First-principles data

compound  case  functional  remark  result
SiO2(101) in the α-cristobalite phase functionalized with Si-H groups at 4.9 nm⁻²  tetrakis(ethylmethylamido)hafnium adsorbed, 1.63 nm² cell  r2SCAN+rVV10  not checked against measurements  molecular adsorption energy (negative if bound) -0.68 eV
model Ru native oxide: disordered RuO2 overlayer on Ru(0001), 3.8 OH per nm²  reaction Ru(EtCp)2 → C14H17Ru* + H* (by C-H scission, on the surface's metal atoms; Ru(EtCp)2 = bis(ethylcyclopentadienyl)ruthenium) at a full inhibitor layer of (dimethylamino)trimethylsilane (bound by SiMe3(NMe2) + H* → SiC3H9* + C2H7N; 2.5 per nm²), less one molecule per cell,, 1.57 nm² cell, gas at 10 Pa  transition-state theory on r2SCAN+rVV10  not checked against measurements; from a constrained structure, not a true saddle; one patch of a glass that a learned potential made; other bonds change too; the product can fall back, so it assumes a further step that takes 1 s; with estimated vibrations  log10 of the net rate per site in s⁻¹, ignoring competing reactions (150 °C) -9.8; log10 of the net rate per site in s⁻¹, ignoring competing reactions (250 °C) -10.7; log10 of the net rate per site in s⁻¹, ignoring competing reactions (350 °C) -11.3
W(110) (clean surface)  reaction [C6H5N]H* + MoO2(acac)2 → [C6H5N]MoO2(acac)* + Hacac (MoO2(acac)2 = bis(acetylacetonato)dioxomolybdenum) at a full inhibitor layer of aniline (bound by aniline → C6H6N* + ½ H2; 2.7 per nm²), 1.48 nm² cell, gas at 10 Pa  transition-state theory on rev-vdW-DF2//r2SCAN+rVV10  not checked against measurements; from a constrained structure, not a true saddle; with estimated vibrations  log10 of the net rate per site in s⁻¹, ignoring competing reactions (150 °C) -5.8; log10 of the net rate per site in s⁻¹, ignoring competing reactions (250 °C) -2.2; log10 of the net rate per site in s⁻¹, ignoring competing reactions (350 °C) 0.2
distorted cubic TaN(100), bare  tricarbonyl(2,3-dimethylbutadiene)ruthenium adsorbed, 1.54 nm² cell, gas at 10 Pa  transition-state theory on optB88-vdW//r2SCAN+rVV10  not checked against measurements; a structure isn't fully relaxed; includes a rearrangement of the surface; its electronic state is in doubt; the adsorbed molecule has a nearly broken bond; the ideal slab's distortion is peculiar to this cell  log10 of the equilibrium fractional coverage by the intact molecule, ignoring reactions (250 °C) 0.0
wurtzite CoO(0001) with 5.7 bridging OH per nm² (a model of cobalt's native oxide)  reaction C4H9S* → C4H8 + SH* at a full inhibitor layer of butanethiol (bound by BuSH + OH* → C4H9S* + H2O; 5.7 per nm²), 1.40 nm² cell  HSE06-D3(BJ)//r2SCAN+rVV10  r2SCAN+rVV10 missed its lab check on layers' densities and losses; a lower path may exist; a structure isn't fully relaxed  activation barrier 2.55 eV
Cu(111) (clean surface)  reaction Ru(C6H6)(chd) → C12H13Ru* + H* (by C-H scission; Ru(C6H6)(chd) = (benzene)(1,3-cyclohexadiene)ruthenium) at a full inhibitor layer of butanethiol (bound by BuSH → C4H9S* + ½ H2; 6.1 per nm²), less one molecule per cell,, 1.48 nm² cell  r2SCAN+rVV10  -  Bader charge of the reacting Cu atom at the transition state 0.20 e; Bader charge of the reacting C atom at the transition state -0.22 e; Bader charge of the reacting H atom at the transition state -0.12 e
0.25 ML O(hcp)/Ru(0001) in the (2×2) phase  reaction Hf(OtBu)4 → C16H35HfO4* + H* (by C-H scission, on the surface's metal atoms; Hf(OtBu)4 = tetrakis(tert-butoxo)hafnium), 1.76 nm² cell, gas at 10 Pa  transition-state theory on r2SCAN+rVV10  this method missed its lab check on sticking probabilities; with estimated vibrations  log10 of the reaction probability per collision (250 °C) 0.0
hydroxylated monoclinic ZrO2(-111), with 4.5 bridging OH per nm², carrying the product of O-H* + Ru(PhEt)(Et-chd) → O-Ru(PhEt)(Et-chd·H)*  reaction Ru(PhEt)(Et-chd·H)* + H2 → RuH(PhEt)* + Et-chd·H2, 1.33 nm² cell, gas at 10 Pa  transition-state theory on HSE06-D3(BJ)//r2SCAN+rVV10  not checked against measurements; a lower path may exist; its electronic state is in doubt; the saddle may be that of another motion; with estimated vibrations  Arrhenius activation energy of the reaction from the adsorbed state (250 °C) 1.42 eV; log10 of the rate constant of the reaction from the adsorbed state in s⁻¹ (250 °C) 0.3; log10 of the reverse rate constant in s⁻¹ (250 °C) -3.2; log10 of the reaction probability per collision (250 °C) -12.3
amorphous WO3 with 4.1 OH per nm² (a model of tungsten's native oxide), carrying the product of O-H* + Ru(C6H6)(chd) → O-Ru(C6H6)(chd·H)*  H2 adsorbed, 1.46 nm² cell  transition-state theory on HSE06-D3(BJ)//r2SCAN+rVV10  not checked against measurements; one patch of a glass that a learned potential made  Arrhenius activation energy of molecular desorption (250 °C) 0.02 eV; log10 of the rate constant of molecular desorption in s⁻¹ (150 °C) 11.9; log10 of the rate constant of molecular desorption in s⁻¹ (250 °C) 12.0; log10 of the rate constant of molecular desorption in s⁻¹ (350 °C) 12.0; log10 of the rate constant of molecular desorption in s⁻¹ (450 °C) 12.0
a-HfO2 slab with 6.7 surface OH per nm²  reaction O-[C6H12BO2]* + HfCl4 → O-HfCl3* + [C6H12BO2]Cl at a full inhibitor layer of pinacolborane (bound by HBpin + H* → BC6H12O2* + H2; 3.3 per nm²), less one molecule per cell,, 1.19 nm² cell  optB88-vdW//r2SCAN+rVV10  not checked against measurements; one patch of a glass that a learned potential made  transition-state energy (relative to the separated reactants) 0.37 eV; activation barrier (from the adsorbed state) 1.17 eV; reaction energy (from the separated reactants to the adsorbed products) 0.16 eV; reaction energy (from the separated reactants to the separated products) 0.93 eV
a-Ta2O5 slab with 4.7 surface OH per nm²  reaction Ru(PhEt)(Et-chd) → RuC8H12* + C8H10* (and then C8H10 leaves to the gas; Ru(PhEt)(Et-chd) = (1-ethyl-1,4-cyclohexadiene)(ethylbenzene)ruthenium), 1.27 nm² cell, gas at 10 Pa  transition-state theory on optB88-vdW//r2SCAN+rVV10  not checked against measurements; one patch of a glass that a learned potential made; the slab has a lower form  Arrhenius activation energy of desorption of the gaseous product (250 °C) 0.74 eV; log10 of the rate constant of desorption of the gaseous product in s⁻¹ (250 °C) 10.1
H/Co(0001) (θ = 1 ML, fcc hollows)  reaction Mo(CO)6 → Mo(CO)5* + CO*, 0.84 nm² cell  r2SCAN+rVV10  not checked against measurements  reaction energy (from the separated reactants to the adsorbed products) -0.24 eV
bare NiAl(110)  MoO2Cl2 adsorbed on a full inhibitor layer of aniline (bound by aniline → C6H6N* + ½ H2; 4.3 per nm²), 0.92 nm² cell  r2SCAN+rVV10  it binds more strongly between the inhibitors  shortest distance from the molecule's O to an inhibitor's H 2.50 Å; height of the precursor's Mo above the undisturbed layer's top heavy atom 2.8 Å; net Bader charge of the adsorbed molecule -0.19 e
clean (001) surface of C54-TiSi2  MoCl5 adsorbed on a full inhibitor layer of bis(dimethylamino)dimethylsilane (bound by SiMe2(NMe2)2 → SiC4H12N* + C2H6N*; 1.3 per nm²), 1.57 nm² cell, gas at 10 Pa  transition-state theory on rev-vdW-DF2//r2SCAN+rVV10  not checked against measurements; the inhibitors move aside, over an unknown barrier; the slab has a lower form; with estimated vibrations  log10 of the equilibrium fractional coverage by the intact molecule, ignoring reactions (400 °C) 0.0
clean TiN(100)  reaction [C2H5S2]* + MoCl5 → Cl* + [C2H5S2]MoCl4* at a full inhibitor layer of 1,2-ethanedithiol (bound by ethanedithiol → C2H5S2* + ½ H2; 3.4 per nm²), less one molecule per cell,, 1.78 nm² cell, gas at 10 Pa  transition-state theory on rev-vdW-DF2//r2SCAN+rVV10  not checked against measurements; from a constrained structure, not a true saddle; no saddle was found; the reference layer relaxed to a lower form; with estimated vibrations  log10 of the forward rate per site in s⁻¹, ignoring the reverse reaction (400 °C) 4.1
clean β-Mo2N-type tetragonal W2N(001)  MoCl5 adsorbed, 1.46 nm² cell, gas at 10 Pa  transition-state theory on rev-vdW-DF2//r2SCAN+rVV10  not checked against measurements; its electronic state is in doubt; the slab has a lower form  log10 of the equilibrium fractional coverage by the intact molecule, ignoring reactions (250 °C) 0.0